Mn substituting for Zn (site 1 of 2) in ZnAs2 (P21/c) (1 in 8) was studied in r2SCAN+rVV10, where its total spin magnetic moment of the cell equals 4.989 μB and its largest local magnetic moment (spin contribution) equals 4.189 μB.

Within LDA, F substituting for O (site 4 of 12) in BaPdI4O12 (P1) (8.33% F) is found to have a total spin magnetic moment of the cell of 1 μB and a largest local magnetic moment (spin contribution) of 0.336 μB.

Substitutional Ca on the Cu site in CuSiO₃ (Pmma) (1 in 8) was studied in rVV10 (remark: not the ground state), where its total spin magnetic moment of the cell equals 7 μB and its largest local magnetic moment (spin contribution) equals 0.671 μB.

Ag substituting for Sr in Ba2SrTeO6 (R-3) (1 in 4) was studied in mBJ, where its total spin magnetic moment of the cell equals 1 μB and its largest local magnetic moment (spin contribution) equals 0.433 μB.